Computed values

## PdAuAg$_6$ (P4/mmm), neutral Ag antisite on the Au site, 32-atom supercell
WC results
density of states within about 0.4 eV of the Fermi level: 0.251 states/eV per atom

## Ge2SiC (P3m1)
DFT (LDA) results
density of states within about 0.4 eV of the Fermi level: 0.136 states/eV per atom

## Ag$_3$Cu$_4$Al$_3$ (P3m1), Pt at the Cu position (site 3 of 4), x_Pt = 25%
DFT (r2SCAN) results
density of states within about 0.4 eV of the Fermi level: 0.282 states/eV per atom

## V$_6$AlSb (Pm-3), neutral Al vacancy, 32-atom supercell
DFT (PBE) results
density of states within about 0.4 eV of the Fermi level: 1.333 states/eV per atom
net spin moment of the cell: 3.651 μB
largest spin moment on one atom: 0.135 μB

## W$_2$Si$_3$C$_5$ (R3m), B at the Si position (site 2 of 3), substituted fraction x = 1/12
DFT (PBEsol) results
density of states within about 0.4 eV of the Fermi level: 0.262 states/eV per atom

## Nb$_5$C$_2$N$_3$ (Cm), Ta at the Nb position (site 3 of 5), substituted fraction x = 1/15
DFT (PBE) results
density of states within about 0.4 eV of the Fermi level: 0.451 states/eV per atom

## VRuO$_4$ (P2$_1$/c)
DFT (LDA) results
density of states within about 0.4 eV of the Fermi level: 0.839 states/eV per atom

## Ag3Cd (P63/mmc), neutral Cd vacancy, 24-atom cell
DFT (r2SCAN) results
remark: doubtful
density of states within about 0.4 eV of the Fermi level: 0.296 states/eV per atom

## ordered W$_{0.5}$Mo$_{0.5}$Al$_5$ (P312), Ga at the Al position (site 5 of 5), substituted fraction x = 1/30
DFT (PBEsol) results
density of states within about 0.4 eV of the Fermi level: 0.189 states/eV per atom

## SnSi$_2$Ge$_3$ (P3m1), neutral Sn vacancy, 24-atom supercell
DFT (r2SCAN) results
density of states within about 0.4 eV of the Fermi level: 0.221 states/eV per atom

## CoAl2 (P-3m1), Ga substituting for Al, 12.5% Ga
DFT (PBEsol) results
density of states within about 0.4 eV of the Fermi level: 0.643 states/eV per atom
spin polarisation near the Fermi level: -13.85 %
net spin moment of the cell: 1.815 μB
largest spin moment on one atom: 0.523 μB

## NaTh$_3$ (Pm-3m)
r2SCAN+SOC results
density of states within about 0.4 eV of the Fermi level: 1.296 states/eV per atom